single Ru adatom on the Ta_0.75In_0.25 top layer of Ta(110) by r²SCAN+rVV10 (remark: the added element's arrangement is assumed) → nearest-neighbour distance to Ta at the preferred adsorption site 2.45 Å, vertical distance above the outermost atom of the clean surface, at the minimum-energy site 1.20 Å, Bader charge at the lowest-energy site -0.93 e, adatom local spin magnetic moment, magnitude, by Hirshfeld analysis at the energetically most favorable site 0.00 μ_B